caesium chromate (Cs₂CrO₄) [Pnma]
functional: r2SCANh
magnetic moment: 0.00 μB/atom

Ir4Si3As2Te3 [P-1]
functional: r2SCAN+rVV10
magnetic moment: 0.00 μB/atom

La2Ac2AlN3 [I4mm]
functional: r2SCAN meta-GGA
magnetic moment: 0.00 μB/atom

AlPd₃Sr₃H₁₂ [R-3m]
functional: r2SCAN meta-GGA
magnetic moment: 0.00 μB/atom

GaCu₂Ca₂ [Immm]
functional: r2SCAN meta-GGA
magnetic moment: 0.00 μB/atom

ordered BeGe₀.₅Si₀.₅As₂ [C2]
functional: r2SCAN+rVV10
magnetic moment: 0.00 μB/atom

Sc3TaO7 [Cmcm]
functional: r2SCAN meta-GGA
magnetic moment: 0.00 μB/atom

Ta₃ScN₆ [Ia-3]
functional: r2SCAN meta-GGA
magnetic moment: 0.00 μB/atom

Ag7V8O24 [C2]
functional: r2SCAN meta-GGA
remark: the magnetic order is undecided
magnetic moment: 0.03 μB/atom

Ga₄ZnCd₂Cu₄Na [P4/mbm]
functional: r2SCAN meta-GGA
magnetic moment: 0.00 μB/atom

ordered Li₂MgGe₀.₅Si₁.₅Te₂Se₄ [P1]
functional: r2SCANh
magnetic moment: 0.00 μB/atom

ordered K₀.₇₅Li₀.₂₅NbO₃ [P4mm]
functional: r2SCAN meta-GGA
magnetic moment: 0.00 μB/atom

Hf3TaGaC3 [R3m]
functional: r2SCAN meta-GGA
magnetic moment: 0.00 μB/atom

PdK₂Se₂ [C2/m]
functional: r2SCAN+rVV10
magnetic moment: 0.00 μB/atom

Zr5CSb3 [Pnma]
functional: r2SCAN meta-GGA
magnetic moment: 0.00 μB/atom

Al₄SiO₈ [P2₁/c]
functional: r2SCAN meta-GGA
magnetic moment: 0.00 μB/atom